DFT results

crystal; system; functional; remark; transition level below conduction band (0/-2) [eV]
O at an interstitial site in low-density amorphous InGaZnO4, ρ = 5.53 g cm⁻³; mean across sites; HSE06 (relaxed in HSE06); "a learned potential made the glass; not checked against measurements, and a related check on crystals missed; the RPA puts such levels lower in energy"; 1.13